Calculated properties

compound, case, method, remark, Ga 1s XPS binding energy shift (initial-state approximation) referenced to the mean of all Ga sites in the defect-free film [eV], initial-state ΔBE(Ga 1s) vs. the same atom without the defect [eV]
amorphous InGaZnO4, "Ga atom (bonded to 4 O; 3.47 Å from the defect) at an O vacancy (charge +2; the missing O was bonded to 1 In and 3 Zn; nearest metals Zn at 2.0 Å, Zn at 2.1 Å, In at 2.3 Å, Zn at 2.6 Å and In at 3.2 Å)", r2SCAN, "not checked against measurements; a learned potential made the glass; without the cell's charged background, about 0.2 eV higher per unit of positive charge; with the core hole its sign may differ", -0.02, -0.01
Ga2O3 with an amorphous structure, "Ga atom (bonded to 4 O; 3.84 Å from the defect) at an O vacancy holding one H (charge -1; as H on metal; the missing O was bonded to 3 Ga; nearest metals Ga at 1.8 Å, Ga at 1.9 Å, Ga at 2.4 Å, Ga at 3.3 Å and Ga at 3.6 Å)", r2SCAN, "not checked against measurements; a learned potential made the glass; metals trap two of the electrons, and in HSE06 such forms are almost never as stable as charge +1; without the cell's charged background, about 0.2 eV higher per unit of positive charge; with the core hole its sign may differ", -0.19, -0.40
amorphous In-Ga-Zn oxide (In:Ga:Zn = 1:4:1), "Ga atom (bonded to 5 O; 3.67 Å from the defect) at interstitial H (charge -1; as a hydroxyl; nearest metals Ga at 2.4 Å, Ga at 2.5 Å, Ga at 2.9 Å, In at 3.1 Å and Ga at 3.3 Å)", r2SCAN, "not checked against measurements; a learned potential made the glass; metals trap two of the electrons, and in HSE06 such forms are almost never as stable as charge +1; without the cell's charged background, about 0.2 eV higher per unit of positive charge; with the core hole its sign may differ", -0.47, -0.09